Computed values

LaAlGe, (110)-oriented film, about 8 Å thick, with In for the outermost Al; vdW-DF-cx; work function 3.4 eV